crystal  symmetry  system  method  result
ZrNbN2  P-6m2  (11-20) surface, 9.2 Å film  GGA-PBE  average distance from each atom to its closest neighbor 2.149 Å; extent of the slab's atomic coordinates along the surface normal 7.717 Å; shortest interatomic contact 2.026 Å
LaSi2TaO8  I-4m2  (100) surface, 3.4 Å film  GGA-PBEsol  average distance from each atom to its closest neighbor 1.725 Å; extent of the slab's atomic coordinates along the surface normal 2.593 Å; shortest interatomic contact 1.607 Å
orthorhombic InGaAlSb3  Imm2  (100) face, 4.4 Å thick film  GGA-PBEsol  average distance from each atom to its closest neighbor 2.652 Å; extent of the slab's atomic coordinates along the surface normal 2.950 Å; shortest interatomic contact 2.609 Å
TiS  -  (11-20) film, about 11 Å thick, with Te for the outermost S  GGA-PBEsol  average distance from each atom to its closest neighbor 2.469 Å; separation of the outermost nuclei along the surface normal 10.89 Å; substituent–host NN distance in the slab 2.773 Å
orthorhombic ZrTiSi2  Pmn21  (100) face, 3.7 Å thick film  GGA-PBEsol  average distance from each atom to its closest neighbor 2.504 Å; extent of the slab's atomic coordinates along the surface normal 2.091 Å; shortest interatomic contact 2.392 Å
InScO3  P63/mmc  (10-10) surface, 6.0 Å film  GGA-PBE  average distance from each atom to its closest neighbor 2.075 Å; extent of the slab's atomic coordinates along the surface normal 4.777 Å; shortest interatomic contact 1.929 Å
monoclinic CoNbO4  C2/m  (100) face, 11.5 Å thick film  GGA-PBEsol  average distance from each atom to its closest neighbor 1.869 Å; extent of the slab's atomic coordinates along the surface normal 10.25 Å; shortest interatomic contact 1.787 Å
B33 ZrNi  -  (010) face, 19.7 Å thick film  GGA-PBEsol  average distance from each atom to its closest neighbor 2.611 Å; extent of the slab's atomic coordinates along the surface normal 17.42 Å; shortest interatomic contact 2.562 Å